When SnInAsSe (space group P3m1) is calculated with PBEsol on HSE06 bands + SOC, the mean mobility of electrons over crystal directions at room temperature is 2895 cm2/V·s, the electron mobility in the ab plane at room temperature is 2164 cm2/V·s, the electron mobility along the c axis at room temperature is 4358 cm2/V·s, the p-type carrier mobility at room temperature (orientational average) is 493.3 cm2/V·s, the hole mobility in the ab plane at room temperature is 210.3 cm2/V·s and the c-axis hole mobility at room temperature is 1059 cm2/V·s.
We ran PBEsol on HSE06 bands + SOC on half-Heusler TiIrAs (space group F-43m) ((001) biaxial strain, ε = +1%) and found that its mean mobility of electrons over crystal directions at room temperature is 568.6 cm2/V·s, its mean μe in the strained plane at room temperature is 583.5 cm2/V·s, its μe at room temperature (⊥ strained plane) is 538.9 cm2/V·s, its p-type carrier mobility at room temperature (orientational average) is 179.4 cm2/V·s, its 300 K average hole mobility in the plane of the applied strain is 171.8 cm2/V·s and its p-type carrier mobility at room temperature, perpendicular to the plane of applied strain is 194.7 cm2/V·s.
We ran PBEsol on HSE06 bands + SOC on KNaSrSn (space group F-43m) and found that its mean mobility of electrons over crystal directions at room temperature is 126.8 cm2/V·s and its p-type carrier mobility at room temperature (orientational average) is 13.47 cm2/V·s.
When MgCdSSe (space group Pmm2) is calculated with PBEsol on HSE06 bands + SOC, the mean mobility of electrons over crystal directions at room temperature is 296.4 cm2/V·s and the p-type carrier mobility at room temperature (orientational average) is 30.67 cm2/V·s.
We ran PBEsol on HSE06 bands + SOC on KScTe2 (space group P-3m1) and found that its mean mobility of electrons over crystal directions at room temperature is 14.44 cm2/V·s, its electron mobility in the ab plane at room temperature is 20.55 cm2/V·s, its electron mobility along the c axis at room temperature is 2.223 cm2/V·s, its p-type carrier mobility at room temperature (orientational average) is 95.98 cm2/V·s, its hole mobility in the ab plane at room temperature is 133.0 cm2/V·s and its c-axis hole mobility at room temperature is 22.03 cm2/V·s.
When Na2Be2PAs (space group P-6m2) is calculated with PBEsol on HSE06 bands + SOC, the mean mobility of electrons over crystal directions at room temperature is 52.49 cm2/V·s, the electron mobility in the ab plane at room temperature is 55.30 cm2/V·s, the electron mobility along the c axis at room temperature is 46.86 cm2/V·s, the p-type carrier mobility at room temperature (orientational average) is 60.81 cm2/V·s, the hole mobility in the ab plane at room temperature is 91.13 cm2/V·s and the c-axis hole mobility at room temperature is 0.163 cm2/V·s.
When BN (space group F-43m) is calculated with PBEsol on HSE06 bands + SOC, the mean mobility of electrons over crystal directions at room temperature is 1241 cm2/V·s and the p-type carrier mobility at room temperature (orientational average) is 367.9 cm2/V·s. Experiment gives it an electron mobility of 200 cm²/(V s) (zincblende, n-type, highest achieved, donor density 6e16 cm-3) and a hole mobility of 500 cm²/(V s) (cubic, 300 K, p-type, acceptor concentration 5e18 cm-3).
We ran PBEsol on HSE06 bands + SOC on CaC2-type strontium carbide ((001) biaxial strain, ε = -4.5%) and found that its mean mobility of electrons over crystal directions at room temperature is 56.35 cm2/V·s, its mean μe in the strained plane at room temperature is 51.56 cm2/V·s and its μe at room temperature (⊥ strained plane) is 65.94 cm2/V·s.
When MgGeP2 (magnesium germanium phosphide) (space group P-4m2) is calculated with PBEsol on HSE06 bands + SOC, the mean mobility of electrons over crystal directions at room temperature is 958.3 cm2/V·s, the electron mobility in the ab plane at room temperature is 975.0 cm2/V·s, the electron mobility along the c axis at room temperature is 924.9 cm2/V·s, the longitudinal electron mobility (parallel to stress, 300 K) is 975.0 cm2/V·s, the μn (⊥ stress, avg., 300 K) is 949.9 cm2/V·s and the p-type carrier mobility at room temperature (orientational average) is 66.32 cm2/V·s.
We ran PBEsol on HSE06 bands + SOC on LiAuH2 (space group R-3m) (-3% uniaxial strain along [0001]) and found that its mean mobility of electrons over crystal directions at room temperature is 1417 cm2/V·s, its longitudinal electron mobility (parallel to stress, 300 K) is 435.1 cm2/V·s and its μn (⊥ stress, avg., 300 K) is 1907 cm2/V·s.
We ran PBEsol on HSE06 bands + SOC on SrCaAuSb (space group F-43m) and found that its mean mobility of electrons over crystal directions at room temperature is 616.8 cm2/V·s and its p-type carrier mobility at room temperature (orientational average) is 614.4 cm2/V·s.
We ran PBEsol on HSE06 bands + SOC on Ca2MgS3 (space group P-3m1) and found that its mean mobility of electrons over crystal directions at room temperature is 70.51 cm2/V·s, its electron mobility in the ab plane at room temperature is 72.09 cm2/V·s and its electron mobility along the c axis at room temperature is 67.34 cm2/V·s.
When B2AsSb (space group P-4m2) is calculated with PBEsol on HSE06 bands + SOC (remark: doubtful), the mean mobility of electrons over crystal directions at room temperature is 592.2 cm2/V·s, the electron mobility in the ab plane at room temperature is 627.6 cm2/V·s, the μn (⊥ stress, avg., 300 K) is 627.6 cm2/V·s, the p-type carrier mobility at room temperature (orientational average) is 3346 cm2/V·s, the hole mobility in the ab plane at room temperature is 3345 cm2/V·s and the c-axis hole mobility at room temperature is 3347 cm2/V·s.
We ran PBEsol on HSE06 bands + SOC on zinc-blende GaN (space group F-43m) (-3% uniaxial strain along [111]) and found that its mean mobility of electrons over crystal directions at room temperature is 1960 cm2/V·s, its longitudinal electron mobility (parallel to stress, 300 K) is 1688 cm2/V·s, its μn (⊥ stress, avg., 300 K) is 2097 cm2/V·s, its p-type carrier mobility at room temperature (orientational average) is 198.9 cm2/V·s, its μp (∥ stress, 300 K) is 453.0 cm2/V·s and its mean hole mobility transverse to the applied stress at room temperature is 71.82 cm2/V·s. Measurements on GaN (zincblende, F-43m) find a hole mobility of 350 cm²/(V s) (300 K, p-type, acceptor concentration 1e13 cm-3). Measurements on unstrained GaN (β, F-43m) find an electron mobility of 760 cm²/(V s) (300 K).
We ran PBEsol on HSE06 bands + SOC on NaMgBN2 (space group I-4m2) and found that its mean mobility of electrons over crystal directions at room temperature is 66.96 cm2/V·s, its electron mobility in the ab plane at room temperature is 70.29 cm2/V·s and its electron mobility along the c axis at room temperature is 60.31 cm2/V·s.
We ran PBEsol on HSE06 bands + SOC on RbBeSb (space group P-6m2) and found that its mean mobility of electrons over crystal directions at room temperature is 83.33 cm2/V·s, its electron mobility in the ab plane at room temperature is 100.0 cm2/V·s, its electron mobility along the c axis at room temperature is 49.96 cm2/V·s, its p-type carrier mobility at room temperature (orientational average) is 97.57 cm2/V·s, its hole mobility in the ab plane at room temperature is 142.9 cm2/V·s and its c-axis hole mobility at room temperature is 6.864 cm2/V·s.